Relaxed structures from a DFT study of In on Si's site near the interface of amorphous SiO2 on amorphous InGaZnO4

They can include metastable forms and reference structures, such as a clean host or a free molecule. Learned potentials proposed many of the starting structures, and made any amorphous part.

A periodic cell (Ga40In41O300Si69Zn40, net moment 1 μB), relaxed in HSE06:
490
Lattice="11 11 0 -11 11 0 0 0 26.3236" pbc="T T T"
O -4.49 15.34 0.046
Si -1.588 10.013 0.084
O -6.095 10.109 0.054
O 7.57 9.846 0.208
Si 9.262 10.001 0.182
O -3.254 9.817 0.291
O -1.072 11.477 0.302
O -3.976 12.67 0.287
O -6.415 13.531 0.313
O 1.465 7.632 0.436
O 6.77 12.869 0.403
In 4.953 5.693 0.484
Zn -1.98 13.063 0.508
O 1.447 18.479 0.536
Zn -2.117 2.14 0.568
Zn 0.318 5.945 0.638
O 9.646 11.46 0.609
O 4.671 14.667 0.585
Zn 0.23 16.843 0.638
Ga -4.621 11.031 0.748
Ga 6.289 11.139 0.711
O -8.618 10.754 0.755
O 2.104 13.635 0.802
In -5.686 5.722 0.884
O 6.42 7.265 0.932
O 2.314 10.625 0.885
O -1.6 6.145 1.049
O 2.299 2.873 1.111
O -4.524 7.447 1.115
O -1.702 16.992 1.067
O -0.951 9.021 1.216
O -1.125 19.906 1.235
In -2.571 7.73 1.788
In -2.713 18.547 1.837
Ga 0.868 8.705 1.967
Ga 0.812 19.614 1.988
O -1.924 14.15 2.111
Zn 2.894 14.948 2.071
O -2.052 3.217 2.187
O 0.805 4.805 2.23
O 0.954 15.777 2.228
In -9.022 12.06 2.259
In 1.92 12.077 2.256
O 4.319 5.315 2.451
O 5.99 10.735 2.463
O -4.962 10.784 2.509
Zn 2.644 4.199 2.701
Zn -6.425 9.399 2.676
O 4.256 16.382 2.683
O -8.306 8.459 2.814
O 2.675 8.459 2.847
Zn 4.55 9.381 2.765
Ga -0.444 3.594 2.894
Ga -0.35 14.601 2.883
O 0.732 10.279 3.129
O -5.001 13.815 3.144
O 0.753 21.24 3.06
O -0.012 7.504 3.16
O 5.93 13.806 3.215
O -0.03 18.425 3.166
O 0.39 2.001 3.273
O -7.495 10.936 3.425
O 0.429 13.022 3.37
Zn -3.148 13.429 3.37
O 3.487 10.928 3.454
Zn 7.786 13.446 3.453
O 3.091 13.553 3.498
O 8.039 8.501 3.642
O -7.912 13.538 3.626
Zn 3.604 6.949 3.692
O -2.904 8.55 3.659
Ga -5.433 15.52 3.665
Ga 5.483 15.48 3.807
Zn 3.634 18.002 3.753
Zn -3.633 10.303 3.894
Zn 7.36 10.281 3.853
O -3.989 16.619 3.894
O -4.069 5.595 3.984
In -5.978 12.228 4.041
Zn 0.759 16.861 3.994
Zn 0.605 5.91 4.061
Ga -8.788 9.815 4.143
In 5.01 12.18 4.074
Ga 2.188 9.84 4.183
O -2.453 11.826 4.236
O 8.499 11.816 4.243
O 5.05 8.145 4.286
O -5.9 8.237 4.272
O 2.462 5.641 4.521
O -0.704 15.483 4.529
In -0.403 0.597 4.606
O -0.746 4.452 4.565
In -0.383 11.61 4.673
In -1.146 19.117 4.75
In -1.117 8.189 4.753
Zn -4.214 7.384 4.868
Zn 6.764 7.361 4.897
O 2.409 17.123 4.959
Ga 2.529 13.2 5.222
O 6.12 10.835 5.284
O -4.846 10.917 5.306
Ga -8.467 13.122 5.323
In -2.681 4.908 5.414
O -9.332 11.511 5.426
O 1.699 11.563 5.447
O -6.214 15.559 5.375
In -2.647 15.915 5.389
O 4.716 15.538 5.477
O -3.737 14.139 5.595
O 7.239 14.12 5.612
O -0.573 20.817 5.65
O -8.416 8.994 5.71
O 2.573 8.986 5.725
O -0.447 9.81 5.734
O -2.397 6.928 5.827
O -2.463 17.924 5.843
O 0.214 6.942 6.022
Zn -5.96 9.324 5.978
Zn 4.999 9.283 5.996
O -6.742 12.854 5.964
O 4.222 12.861 5.958
O 0.149 18.001 6.097
Ga 3.135 4.951 6.165
O -0.918 1.807 6.307
O -0.922 12.833 6.335
Zn -0.17 14.631 6.348
O 1.835 14.556 6.304
Ga 3.128 15.971 6.316
O 1.839 3.519 6.356
Zn -0.18 3.603 6.364
In 7.92 12.236 6.371
In -3.1 12.25 6.364
Ga 1.854 18.508 6.521
Ga 1.768 7.636 6.655
Ga -5.376 14.52 6.713
Ga 5.609 14.491 6.76
O -4.764 7.947 6.957
O 6.213 7.959 6.976
O -1.585 4.765 7.293
O 2.921 6.38 7.281
In -8.997 10.457 7.278
In 1.983 10.523 7.288
O -1.575 15.774 7.296
Ga -1.025 6.595 7.445
O -2.833 10.507 7.454
O 8.154 10.521 7.492
O 2.976 17.38 7.462
Ga -1.01 17.612 7.51
Zn -0.976 20.815 7.548
Zn -0.976 9.84 7.609
O -6.763 10.136 7.583
O 4.193 10.136 7.587
O -4.878 12.842 7.633
O 6.11 12.812 7.63
O -4.423 4.899 7.664
Ga -6.495 11.957 7.693
Ga 4.486 11.951 7.7
O -4.415 15.909 7.657
Ga -3.472 8.842 7.901
Ga 7.512 8.854 7.912
O -7.012 14.922 7.866
O 3.978 14.892 7.926
O -1.772 8.107 8.222
O 1.557 8.638 8.236
O -8.276 12.261 8.167
O 2.729 12.265 8.241
O -1.797 19.121 8.248
O 1.562 19.602 8.184
Zn -0.66 1.627 8.361
Ga 2.365 3.036 8.399
Zn -5.313 6.616 8.381
Zn 5.723 6.607 8.391
O -10.709 10.949 8.441
Zn -0.661 12.656 8.371
O 0.296 10.978 8.475
O -2.527 13.234 8.47
O 8.472 13.225 8.453
Ga 2.375 14.031 8.484
Ga -3.056 4.022 8.615
Ga -3.047 15.036 8.602
O 0.372 6.146 8.721
O 0.525 3.235 8.755
O 0.543 14.247 8.774
O 0.352 17.157 8.78
In 2.291 6.923 9.393
Ga -4.204 12.511 9.411
Ga 6.797 12.483 9.41
In 2.283 17.969 9.408
O -6.642 7.637 9.496
O 4.327 7.611 9.45
Ga -0.23 4.685 9.64
O -4.142 9.126 9.609
O 6.839 9.117 9.624
In -6.246 9.613 9.743
In 4.74 9.588 9.749
O -5.985 11.712 9.691
O 5.017 11.688 9.699
Ga -0.229 15.684 9.669
Zn -6.2 15.065 9.786
Zn 4.819 15.087 9.848
O -2.058 4.896 9.919
O -4.396 14.329 9.933
O 6.612 14.305 9.933
O -2.061 15.897 9.932
Zn 0.9 9.643 10.035
Zn 0.89 20.641 9.99
O -7.908 14.018 10.211
O 3.115 14.025 10.273
O -4.696 6.133 10.431
O -4.686 17.169 10.42
O 3.492 5.545 10.558
O 3.49 16.568 10.575
O -8.153 10.127 10.742
O 2.84 10.116 10.76
O -3.354 11.748 10.844
O 7.658 11.73 10.837
In -2.671 9.74 10.92
In 8.341 9.715 10.917
O -0.707 10.366 10.879
O 10.301 10.367 10.883
In -7.869 12.129 10.99
In 3.142 12.119 11.002
O 1.392 7.972 11.076
O 1.385 19.004 11.092
Ga -3.06 5.831 11.22
Ga -3.058 16.857 11.22
O 0.526 4.981 11.305
Ga -6.209 6.738 11.31
Ga 4.788 6.716 11.306
O 0.535 15.985 11.327
O -1.225 13.514 11.45
O -1.224 2.508 11.465
Zn 2.352 4.261 11.508
Zn 2.365 15.293 11.533
O -2 7.246 11.692
O -2.001 18.282 11.682
In 7.753 13.64 11.83
In -3.248 13.674 11.819
Ga -0.405 0.903 11.893
Ga -0.406 11.911 11.881
O 1.292 1.602 12.007
O -6.232 8.504 12.043
O 4.768 8.491 12.013
O 1.292 12.594 12.005
O 5.734 13.518 12.349
In 0.14 6.906 12.353
O -5.26 13.516 12.356
In 0.144 17.92 12.359
Zn -0.427 3.856 12.627
O -3.365 4.623 12.58
Zn -0.424 14.85 12.622
O -3.388 15.648 12.573
In -8.288 8.928 12.72
In 2.709 8.913 12.72
O -3.407 9.503 12.834
O 7.601 9.504 12.839
O 4.588 5.714 13.052
O -7.375 12.145 13.053
O 3.623 12.145 13.065
O 4.598 16.718 13.058
O 2.479 4.176 13.441
O 2.219 6.867 13.374
O -1.059 11.055 13.441
O 2.224 17.873 13.373
Zn -2.473 7.902 13.528
Ga -5.226 9.205 13.521
Ga 5.781 9.202 13.491
O 9.95 11.048 13.461
Si -5.868 12.548 13.534
Si 5.134 12.55 13.531
O 2.483 15.187 13.463
Zn -2.465 18.91 13.537
O 5.95 11.147 13.644
O -0.661 5.504 13.712
O -0.581 8.392 13.69
O 1.385 10.128 13.74
O -5.052 11.146 13.664
O -0.731 16.507 13.658
O -0.571 19.393 13.728
O -9.603 10.138 13.755
Zn -3.078 11.217 13.82
Si 3.142 5.626 13.878
Zn 7.928 11.197 13.865
In -5.024 15.227 13.887
In 5.987 15.23 13.887
Si 3.153 16.639 13.883
In 1.939 2.071 14.014
O -2.745 13.124 14.027
In 1.94 13.081 14.011
O 8.257 13.107 14.038
O -0.109 2.699 14.149
Si -0.143 9.877 14.147
O -0.11 13.699 14.145
Si -0.127 20.882 14.175
O -4.328 7.759 14.384
O 6.663 7.752 14.368
O -6.889 9.238 14.505
O 4.114 9.235 14.47
O -5.878 13.548 14.772
O 5.131 13.55 14.768
Si -1.494 2.57 14.988
Si -1.494 13.565 14.986
Si -1.194 5.472 15.237
Si -1.205 16.477 15.201
O -2.314 6.658 15.396
O -2.326 17.656 15.395
O -4.602 5.308 15.513
O 3.45 5.642 15.463
O -4.613 16.307 15.511
O 3.47 16.665 15.465
O -1.869 4.044 15.553
Si -3.961 6.737 15.603
O -1.847 15.043 15.562
Si -3.974 17.737 15.594
O -0.601 10.017 15.711
O -0.553 21.05 15.748
Si 4.1 9.704 16.036
O -8.882 13.006 15.99
O 2.098 13.016 15.988
Si -6.905 9.7 16.073
O 0.066 16.767 16.135
O -1.21 1.587 16.234
O 5.442 10.579 16.247
O -1.229 12.549 16.208
O 0.019 5.718 16.258
O -5.578 10.595 16.287
O -3.072 10.799 16.433
O 7.959 10.822 16.373
O -8.202 10.532 16.515
O 2.803 10.541 16.462
Si -1.461 11.013 16.641
Si 9.565 11.049 16.657
Si 3.635 5.129 16.994
O -4.31 7.411 17.022
O 6.681 7.421 17.009
O 4.242 8.457 17.032
O -6.558 14.756 17.044
O 4.422 14.75 17.042
Si 3.633 16.132 16.989
O -6.745 8.451 17.066
Si 2.506 12 17.137
Si -4.449 11.194 17.245
Si 6.573 11.215 17.179
Si -8.495 12.005 17.16
O 6.345 12.805 17.334
O -4.661 12.788 17.412
O 2.148 4.95 17.62
O 2.133 15.978 17.59
Si 0.629 16.557 17.62
Si 0.628 5.478 17.721
Si -5.702 7.501 17.845
Si 5.289 7.528 17.829
O 4.491 6.137 17.936
Si 5.003 13.54 17.907
Si -6.002 13.556 17.94
O 4.496 17.115 17.944
O 3.831 12.431 17.981
O -7.185 12.456 18.022
O -1.054 10.757 18.169
O 9.915 10.829 18.204
O -9.687 11.881 18.245
O 1.329 11.855 18.237
O 0.625 18.023 18.312
O -0.349 15.566 18.443
O 0.615 6.912 18.461
O -0.29 4.474 18.593
O -4.454 10.522 18.715
O 6.599 10.568 18.655
Si -0.049 11.694 19.033
Si -0.021 0.675 19.101
O -0.856 13.082 19.209
O -5.228 8.071 19.287
O 5.763 8.152 19.253
O 5.424 14.101 19.374
O -5.593 14.171 19.389
O -0.753 2.059 19.474
O 2.625 8.199 19.572
O 2.655 19.18 19.592
Si -0.593 14.584 19.696
Si 1.265 18.363 19.742
Si 1.256 7.379 19.847
Si 5.914 9.682 19.809
Si -0.53 3.581 19.915
Si -5.051 9.579 19.877
O 4.381 10.124 20.133
O -6.557 9.985 20.334
O 3.19 3.992 20.489
O -10.696 10.904 20.465
O 0.223 11.034 20.47
O 3.184 14.827 20.487
O 1.577 16.975 20.486
O 0.244 8.388 20.595
O 0.701 14.514 20.642
O -1.813 15.123 20.621
O 0.272 19.279 20.627
Si 3.389 9.012 20.749
Si 4.778 14.807 20.66
Si -6.216 14.934 20.653
O -1.805 4.099 20.789
O 5.256 5.479 20.807
O 1.593 6.122 20.808
O 5.221 16.356 20.849
O 0.743 3.649 20.898
Si -7.598 8.873 20.859
Si 1.862 15.512 21.073
O -4.151 9.655 21.204
O 6.734 9.836 21.177
Si 1.946 4.621 21.28
Si 0.651 9.765 21.353
Si 0.682 20.656 21.395
O 4.229 7.919 21.596
O 2.251 9.745 21.633
O -6.898 7.689 21.72
O -8.736 9.612 21.729
Si 5.167 6.653 21.914
O 5.151 13.994 21.995
O -5.862 14.117 21.998
Si -5.982 6.409 22.054
O 6.687 7.104 22.157
Si -2.111 14.94 22.196
Si -2.087 3.964 22.378
O -4.502 6.922 22.396
O -3.282 13.861 22.38
O -4.867 11.76 22.614
O 7.694 13.952 22.646
Si -4.183 10.298 22.709
Si 6.815 10.326 22.73
O 1.945 15.692 22.668
O -2.068 7.999 22.832
O -0.113 9.812 22.755
Si -4.734 13.337 22.839
O -0.086 20.764 22.79
O 2.3 4.676 22.875
O 6.171 11.796 22.905
O -2.546 16.337 22.898
O 8.4 10.493 23.042
Si 6.225 13.391 23.022
O -0.782 14.51 23.001
O -1.948 18.931 22.995
O -0.729 3.539 23.118
O -2.485 5.393 23.078
O -2.62 10.552 23.107
Si -3.146 6.875 23.225
Si -3.102 17.831 23.16
O 4.56 6.031 23.29
O 4.345 16.624 23.328
Si -1.516 9.421 23.412
Si -1.486 20.415 23.468
O 6.135 9.297 23.745
O -4.873 9.357 23.798
Si 3.141 5.577 23.934
Si 2.879 16.159 23.882
O 2.256 6.877 24.341
O -4.998 13.709 24.387
O 5.807 13.849 24.519
Si -0.492 14.604 24.592
O 2.233 17.452 24.62
Si -0.294 3.635 24.689
O -3.575 17.773 24.727
O -3.465 6.949 24.823
O -7.629 11.692 24.765
O 0.692 13.556 24.925
O 2.932 14.885 24.886
O 0.933 2.709 25.016
O -1.26 9.304 24.993
O 2.697 9.402 25.026
O 2.98 12.154 25.138
O -1.28 20.46 25.057
O -0.162 5.201 25.189
O -8.173 9.062 25.162
O -0.282 16.088 25.208
O 3.516 4.718 25.271
O -1.941 14.241 25.3
O -1.723 3.279 25.44
In -8.089 13.591 25.36
In 6.077 8.439 25.546
Si 2.209 13.556 25.508
Si 2.585 7.878 25.571
In -4.932 8.394 25.578
In -2.329 5.319 25.667
Si 2.656 18.56 25.724
Si -7.674 10.493 25.802
In -2.598 16.196 25.76
Si 3.196 10.706 25.871
Si -4.993 13.809 25.995
O 4.114 7.483 26.063
Si 5.973 14.174 26.092
O -6.81 7.148 26.164
O 4.81 10.431 26.179
O -4.143 4.544 26.291

A periodic cell (Ga40In41O300Si69Zn40, charge -1), relaxed in HSE06:
490
Lattice="11 11 0 -11 11 0 0 0 26.3236" pbc="T T T"
Si -1.428 9.901 0.041
O -4.015 12.606 0.132
O -4.535 15.332 0.125
O 7.648 10.044 0.175
Si 9.309 10.095 0.16
O -6.335 13.223 0.21
O -3.016 9.52 0.343
O -6.492 10.072 0.325
O -0.997 11.398 0.269
Zn -2.057 12.88 0.447
O 6.73 12.881 0.384
O 1.636 7.433 0.512
O 1.491 18.266 0.547
Zn 0.348 5.888 0.64
Zn 8.764 13.196 0.586
O 4.632 14.667 0.564
Zn 0.265 16.712 0.608
O -9.241 10.136 0.7
Ga 6.248 11.163 0.745
O 9.824 11.549 0.682
Ga -5.493 11.616 0.8
O 2.104 13.513 0.753
In -5.675 5.724 0.912
In 5.242 5.871 0.863
O 2.281 10.481 0.9
O 1.979 2.276 1.048
O 6.607 7.448 1.037
O -1.565 6.127 1.071
O -0.667 8.93 1.112
O -1.661 16.931 1.066
O -1.066 19.971 1.141
O -4.521 7.423 1.164
In -10.219 11.773 1.625
In -2.49 7.822 1.664
In -2.45 18.565 1.902
Ga 0.949 19.613 1.874
Ga 1.006 8.668 1.969
O -1.93 14.094 1.988
Zn 2.898 14.879 2.015
O -2.127 3.222 2.208
In 1.892 12.003 2.245
O 0.955 15.693 2.204
O 0.814 4.75 2.283
Zn 2.356 3.527 2.39
O -5.031 10.968 2.419
O 6.012 10.746 2.49
O 4.288 5.381 2.582
Zn -6.478 9.483 2.606
O 4.206 16.376 2.671
O -8.364 8.512 2.826
Zn 4.592 9.375 2.818
Ga -0.387 14.544 2.836
O 2.749 8.456 2.873
Ga -0.549 3.652 2.956
O -5.03 13.818 3.13
O -0.101 18.441 3.054
O 0.576 21.235 3.119
O 0.091 7.501 3.206
O 0.766 10.265 3.151
Zn -3.186 13.418 3.238
O 5.892 13.8 3.215
O 0.277 2.037 3.292
O -7.498 10.999 3.375
O 0.411 12.99 3.351
O -2.846 8.653 3.517
O 3.497 10.919 3.453
O 3.067 13.519 3.473
O 8.103 8.548 3.647
Zn 7.748 13.514 3.569
Zn 3.623 6.925 3.748
Zn -3.644 10.384 3.709
Zn 3.6 18.048 3.713
Ga -5.58 15.45 3.778
Ga 5.427 15.478 3.791
O -4.101 5.553 3.905
Zn 7.376 10.302 3.897
O -7.695 13.916 3.856
O -4.072 16.556 3.899
Zn 0.722 16.866 3.897
Zn 0.709 5.88 4.026
Ga -8.825 10.001 4.084
In 4.995 12.18 4.089
In -6.042 12.255 4.072
O -5.911 8.281 4.185
Ga 2.205 9.84 4.219
O -2.464 11.876 4.171
O 5.098 8.158 4.319
O 8.489 11.854 4.298
O -0.748 15.469 4.46
O -0.788 4.531 4.6
Zn -4.203 7.437 4.556
In -0.415 0.662 4.72
In -1.128 8.155 4.731
In -0.403 11.589 4.653
In -1.085 19.168 4.747
Zn 6.797 7.338 4.85
O 2.364 17.149 4.9
O 2.383 6.099 4.973
O -4.813 10.919 5.237
Ga 2.498 13.189 5.202
O 6.12 10.854 5.313
Ga -8.459 13.214 5.333
O -9.34 11.61 5.431
In -2.684 15.892 5.351
In -2.756 5.018 5.467
O 1.691 11.546 5.459
O 4.675 15.548 5.468
O -6.216 15.652 5.515
O -8.497 9.075 5.641
O -3.797 14.139 5.638
O 7.235 14.161 5.618
O -2.591 7.051 5.696
O -0.516 9.811 5.704
O -0.577 20.854 5.716
O 2.583 8.983 5.757
O -2.443 17.913 5.779
Zn -5.922 9.344 5.94
Zn 5.024 9.268 6.022
O -6.758 12.855 6.029
O 4.197 12.874 5.957
O 0.106 6.991 6.141
O 0.15 18.016 6.071
Ga 3.148 4.966 6.322
In -3.15 12.216 6.299
O -0.961 12.828 6.304
Zn -0.205 14.622 6.288
O 1.8 14.565 6.256
Ga 3.069 15.993 6.266
O -0.944 1.886 6.367
O 1.81 3.568 6.426
Zn -0.218 3.69 6.396
In 7.892 12.261 6.414
Ga 1.827 7.495 6.533
Ga 1.854 18.562 6.464
Ga -5.378 14.509 6.772
Ga 5.562 14.511 6.76
O -4.861 7.995 7.019
O 6.22 7.95 7.01
O -1.633 4.857 7.324
In -9.013 10.483 7.253
In 1.973 10.464 7.296
O -1.592 15.767 7.26
O 2.966 17.414 7.407
O 2.93 6.365 7.479
O -2.863 10.521 7.47
O 8.145 10.541 7.54
Ga -1.027 17.6 7.463
Ga -0.958 6.628 7.62
Zn -1.006 9.829 7.574
O -6.785 10.148 7.556
O 4.21 10.134 7.602
O 6.08 12.84 7.635
Zn -0.983 20.804 7.604
O -4.459 4.912 7.664
Ga -6.517 11.965 7.735
Ga 4.466 11.953 7.687
O -4.875 12.807 7.656
O -4.433 15.904 7.722
Ga -3.516 8.85 7.884
Ga 7.507 8.861 7.93
O -7.019 14.881 7.933
O 3.934 14.904 7.918
O 1.528 8.594 8.213
O -8.299 12.248 8.241
O 2.711 12.247 8.237
O -1.81 19.101 8.231
O 1.553 19.619 8.16
O -1.824 8.118 8.255
Zn -0.675 12.643 8.325
Zn -0.683 1.637 8.388
Zn -5.366 6.638 8.358
Zn 5.715 6.61 8.421
Ga 2.339 3.023 8.457
O -10.717 10.965 8.452
O 0.272 10.964 8.452
O -2.523 13.232 8.489
O 8.441 13.252 8.477
Ga 2.356 14.016 8.48
Ga -3.089 4.052 8.628
Ga -3.046 15.022 8.607
O 0.339 17.145 8.746
O 0.499 3.224 8.817
O 0.531 14.234 8.762
O 0.349 6.128 8.869
In 2.291 6.96 9.428
Ga -4.177 12.481 9.408
Ga 6.77 12.506 9.425
In 2.254 17.97 9.369
O -6.688 7.637 9.515
O 4.347 7.628 9.512
O -4.17 9.128 9.611
O 6.842 9.123 9.645
Ga -0.235 15.677 9.648
Ga -0.252 4.639 9.738
In -6.266 9.61 9.703
O -5.99 11.701 9.712
O 5.009 11.702 9.706
In 4.744 9.604 9.751
Zn -6.195 15.064 9.829
Zn 4.785 15.101 9.834
O 6.578 14.327 9.944
O -2.062 15.892 9.929
O -2.084 4.875 9.966
Zn 0.883 9.617 9.991
O -4.395 14.3 9.954
Zn 0.9 20.654 9.988
O -7.915 14.02 10.26
O 3.096 14.019 10.271
O -4.718 6.146 10.436
O -4.691 17.155 10.449
O 3.494 5.554 10.595
O 3.465 16.566 10.563
O -8.165 10.116 10.752
O 2.838 10.109 10.755
In -2.674 9.695 10.895
In 8.332 9.742 10.922
O -0.713 10.335 10.868
O 10.295 10.373 10.882
O -3.349 11.723 10.863
O 7.647 11.755 10.851
In -7.865 12.117 10.996
In 3.131 12.111 10.989
O 1.38 7.986 11.111
O 1.368 18.994 11.078
Ga -3.092 5.846 11.237
Ga -3.057 16.845 11.225
Ga -6.24 6.74 11.304
Ga 4.789 6.728 11.327
O 0.52 15.975 11.313
O 0.527 4.96 11.379
O -1.233 13.5 11.45
O -1.226 2.516 11.485
Zn 2.367 4.277 11.544
Zn 2.35 15.294 11.528
O -2.015 7.255 11.69
O -2.007 18.274 11.684
In -3.258 13.674 11.801
In 7.747 13.67 11.832
Ga -0.408 0.904 11.897
Ga -0.421 11.889 11.851
O 1.289 1.587 12.022
O 1.278 12.571 11.992
O -6.257 8.486 12.075
O 4.759 8.494 12.055
In 0.127 17.909 12.341
In 0.133 6.897 12.37
O -5.263 13.5 12.375
O 5.737 13.517 12.364
O -3.393 4.64 12.6
Zn -0.432 14.832 12.614
O -3.39 15.638 12.581
Zn -0.433 3.843 12.678
In -8.3 8.914 12.718
In 2.698 8.915 12.723
O -3.431 9.484 12.812
O 7.589 9.508 12.841
O 4.59 5.714 13.08
O -7.376 12.128 13.065
O 3.621 12.143 13.053
O 4.575 16.709 13.059
O 2.212 6.862 13.391
O -1.064 11.042 13.424
O 2.203 17.866 13.38
O 2.484 4.174 13.476
Zn -2.484 7.906 13.532
Ga -5.24 9.19 13.538
Ga 5.77 9.203 13.518
O 9.947 11.041 13.461
Si 5.127 12.549 13.538
O 2.461 15.183 13.46
Zn -2.476 18.909 13.529
Si -5.87 12.533 13.551
O -0.756 16.491 13.636
O -0.724 5.504 13.712
O -0.594 8.382 13.698
O -5.061 11.128 13.691
O 5.94 11.146 13.669
Zn -3.084 11.217 13.718
O -0.583 19.382 13.72
O -9.609 10.118 13.765
O 1.377 10.122 13.762
Zn 7.921 11.207 13.832
Si 3.143 5.63 13.898
In -5.027 15.213 13.892
In 5.962 15.237 13.902
Si 3.133 16.631 13.887
In 1.943 2.066 14.013
O -2.757 13.107 14.016
In 1.925 13.067 13.983
O 8.257 13.105 14.048
Si -0.157 9.87 14.147
O -0.121 13.683 14.149
O -0.11 2.687 14.188
Si -0.137 20.867 14.172
O -4.313 7.764 14.409
O 6.675 7.758 14.386
O -6.887 9.215 14.546
O 4.104 9.23 14.502
O -5.878 13.535 14.788
O 5.121 13.549 14.778
Si -1.503 2.555 15.013
Si -1.51 13.542 14.979
Si -1.213 5.461 15.249
Si -1.214 16.454 15.182
O -2.321 17.639 15.412
O -4.617 5.316 15.53
O 3.448 5.663 15.483
O -2.317 6.649 15.453
O -4.614 16.302 15.513
O 3.47 16.658 15.469
O -1.877 4.029 15.581
Si -3.962 6.739 15.633
O -1.861 15.024 15.552
Si -3.969 17.728 15.604
O -0.631 10.005 15.704
O -0.574 21.026 15.743
O 2.171 13.034 15.948
O -8.865 13.002 15.983
Si -6.906 9.684 16.109
Si 4.089 9.698 16.066
O 0.085 16.727 16.086
O 0.046 5.696 16.214
O -1.263 12.526 16.206
O -1.233 1.557 16.251
O -5.58 10.574 16.342
O 5.428 10.577 16.274
O 7.946 10.785 16.423
O -8.209 10.52 16.533
O 2.794 10.54 16.497
O -3.079 10.749 16.54
Si -1.475 10.99 16.658
Si 9.552 11.015 16.667
Si 3.633 5.118 16.998
O -4.315 7.419 17.049
O 6.675 7.408 17.02
O -6.56 14.745 17.023
Si 3.646 16.135 16.996
O -6.756 8.449 17.125
O 4.235 8.452 17.065
Si 2.526 12.028 17.119
O 4.438 14.754 17.053
Si 6.561 11.2 17.211
Si -8.494 12.003 17.156
Si -4.459 11.171 17.312
O -4.659 12.771 17.431
O 6.356 12.796 17.354
O 2.146 4.924 17.619
O 2.143 15.991 17.594
Si 0.625 16.53 17.579
Si 0.631 5.468 17.687
Si 5.285 7.508 17.843
O 4.49 6.116 17.949
Si -5.697 7.501 17.886
Si -6.005 13.548 17.924
Si 5.018 13.543 17.916
O 3.841 12.438 17.992
O -7.188 12.45 18.024
O 4.51 17.107 17.965
O -1.003 10.736 18.169
O 9.936 10.783 18.206
O -9.699 11.911 18.227
O 1.315 11.967 18.181
O 0.565 17.991 18.277
O 0.625 6.916 18.4
O -0.343 15.511 18.377
O -0.316 4.48 18.546
O 6.554 10.56 18.692
O -4.503 10.537 18.805
Si -0.027 11.72 19.006
Si -0.03 0.688 19.077
O -0.906 13.061 19.219
O -5.213 8.06 19.334
O 5.762 8.117 19.272
O -0.822 2.053 19.398
O 5.439 14.104 19.384
O -5.607 14.181 19.365
O 2.644 8.109 19.61
O 2.596 19.09 19.589
Si -0.571 14.565 19.658
Si 1.161 18.35 19.719
Si 1.222 7.359 19.813
Si 5.893 9.643 19.834
Si -0.582 3.57 19.852
Si -5.096 9.569 19.951
O 4.36 10.05 20.194
O 3.154 4.059 20.408
O -6.63 9.909 20.356
O 0.344 11.068 20.419
O 3.228 15.069 20.372
O 0.221 8.417 20.503
O -10.664 10.968 20.459
O 0.769 14.447 20.54
O 1.357 16.985 20.547
O 0.177 19.344 20.524
Si 4.793 14.844 20.649
Si -6.258 14.941 20.611
O -1.739 15.181 20.599
O -1.865 4.104 20.7
O 0.701 3.587 20.825
O 5.286 5.456 20.804
O 1.447 6.087 20.781
Si 3.385 8.918 20.804
Si -7.656 8.774 20.86
O 5.402 16.324 20.927
Si 1.839 15.528 21.019
Si 1.875 4.593 21.219
O 6.722 9.787 21.198
O -4.26 9.682 21.323
Si 0.657 9.765 21.293
Si 0.646 20.671 21.344
O -6.975 7.57 21.706
O 4.208 7.833 21.677
O -8.79 9.524 21.721
O 2.234 9.655 21.665
O -5.96 14.073 21.94
Si 5.146 6.558 21.979
O 4.989 13.946 21.977
Si -5.981 6.368 22.105
O -3.347 13.964 22.248
Si -2.101 14.973 22.156
Si -2.203 3.989 22.279
O 6.646 7.051 22.27
O 7.555 13.992 22.518
O -4.6 7.04 22.552
O -0.178 9.865 22.638
O 1.94 15.574 22.617
Si 6.795 10.34 22.727
O -4.868 11.829 22.709
O -0.126 20.78 22.729
O 2.21 4.601 22.8
O -2.109 8.021 22.792
Si -4.23 10.347 22.824
Si -4.763 13.42 22.786
O 6.105 11.791 22.867
O -2.459 16.375 22.895
O -0.871 3.546 23.045
O -2.586 5.42 22.96
O 8.379 10.567 23.003
Si 6.126 13.39 22.974
O -0.82 14.424 22.968
O -2.006 18.992 23.085
Si -3.169 6.9 23.245
O -2.655 10.55 23.186
Si -3.098 17.822 23.225
O 4.533 5.823 23.288
O 4.334 16.499 23.312
Si -1.516 9.425 23.377
Si 9.488 9.496 23.444
O 6.176 9.318 23.788
Si 2.891 15.959 23.846
Si 3.117 5.33 23.931
O -4.946 9.499 23.981
O -4.97 13.926 24.307
O 2.329 6.671 24.417
O 5.771 13.836 24.491
Si -0.421 3.537 24.612
Si -0.539 14.48 24.565
O 2.224 17.179 24.665
O 0.729 2.499 24.824
O 2.953 14.632 24.771
O -3.544 17.718 24.8
O -3.377 6.964 24.858
O -1.095 9.27 24.91
O 0.646 13.432 24.89
O -8.015 11.473 24.983
O -1.227 20.678 25.012
O -8.261 8.804 25.059
O 2.784 9.2 25.072
O 2.915 11.957 25.118
O 3.398 4.356 25.177
O -0.2 5.066 25.208
O -0.322 15.96 25.199
O -2.001 14.138 25.259
O -1.861 3.218 25.373
In -8.341 13.426 25.447
Si 2.17 13.38 25.46
Si 2.706 7.671 25.618
In 6.148 8.456 25.578
In -2.332 5.303 25.705
In -4.743 8.537 25.741
Si 2.666 18.327 25.709
In -2.558 16.105 25.786
Si -8.042 10.186 25.883
Si 3.18 10.545 25.896
Si -4.958 13.839 25.899
O 4.275 7.331 26.062
Si 5.927 14.185 26.06
O -6.803 7.053 26.16
O 4.811 10.353 26.232
O -4.173 4.54 26.265
